Y3Zn2In9 in Immm, No. 71 was studied in DFT (r2SCAN), where its nearest-neighbour In–In distance equals 2.87 angstrom, its minimum zinc–indium bond distance d_min equals 2.92 angstrom, its minimum yttrium–zinc bond distance d_min equals 3.17 angstrom and its minimum yttrium–indium bond distance d_min equals 3.27 angstrom. CsK2PbCl5 in Immm was studied in r2SCAN+rVV10, where its minimum lead–chlorine bond distance d_min equals 2.73 angstrom, its minimum potassium–chlorine bond distance d_min equals 3.04 angstrom and its minimum cesium–chlorine bond distance d_min equals 3.80 angstrom. Within DFT (r2SCAN), La2Zn4Al3Ge in P-4m2 is found to have a minimum zinc–aluminum bond distance d_min of 2.50 angstrom, a minimum zinc–germanium bond distance d_min of 2.60 angstrom and a minimum lanthanum–zinc bond distance d_min of 3.30 angstrom. ordered Sr0.5Ca0.5 in Pmma, No. 51 was studied in DFT (r2SCAN), where its minimum strontium–calcium bond distance d_min equals 4.07 angstrom. Within r2SCAN+rVV10, Cs3Ag2PbBr9 in P-3m1, No. 164 is found to have a minimum silver–bromine bond distance d_min of 2.69 angstrom, a minimum lead–bromine bond distance d_min of 2.84 angstrom and a minimum cesium–bromine bond distance d_min of 3.82 angstrom. Co5Ni6Pd in Cmmm, No. 65 was studied in DFT (r2SCAN), where its nearest-neighbour Co–Co distance equals 2.32 angstrom, its nearest-neighbour Ni–Ni distance equals 2.43 angstrom, its minimum cobalt–nickel bond distance d_min equals 2.45 angstrom and its minimum cobalt–palladium bond distance d_min equals 2.55 angstrom. Within r2SCAN+U+rVV10, W6PCl17 in C2 is found to have a minimum tungsten–chlorine bond distance d_min of 2.31 angstrom and a minimum tungsten–phosphorus bond distance d_min of 2.50 angstrom. Within DFT (r2SCAN), Zr2Ni2Zn3 in C2/m, No. 12 is found to have a minimum nickel–zinc bond distance d_min of 2.46 angstrom and a minimum zirconium–nickel bond distance d_min of 2.63 angstrom. Sc5Mg2Rh2Cu in P4/mbm, No. 127 was studied in DFT (r2SCAN), where its minimum scandium–rhodium bond distance d_min equals 2.62 angstrom, its minimum scandium–copper bond distance d_min equals 2.84 angstrom and its minimum magnesium–rhodium bond distance d_min equals 2.98 angstrom. Sc4GeSiN in Cmcm, No. 63 was studied in DFT (r2SCAN), where its minimum scandium–nitrogen bond distance d_min equals 2.11 angstrom, its minimum scandium–germanium bond distance d_min equals 2.78 angstrom and its minimum scandium–silicon bond distance d_min equals 2.78 angstrom. Cu2AgAu2Zn2 in C2/m, No. 12 was studied in DFT (r2SCAN), where its nearest-neighbour Cu–Cu distance equals 2.56 angstrom, its minimum copper–zinc bond distance d_min equals 2.61 angstrom, its minimum copper–gold bond distance d_min equals 2.65 angstrom and its minimum copper–silver bond distance d_min equals 2.81 angstrom. Within r2SCAN+rVV10, ZnIn2Se2S2 in P1 is found to have a minimum zinc–sulfur bond distance d_min of 2.34 angstrom, a minimum zinc–selenium bond distance d_min of 2.46 angstrom and a minimum indium–sulfur bond distance d_min of 2.48 angstrom.